DFT results

Crystal; Space group; Case; Theory; Energy of cleavage [J/m2]
PtS2; P-3m1; sheet, 3 layers; PBE+D3(BJ); 0.6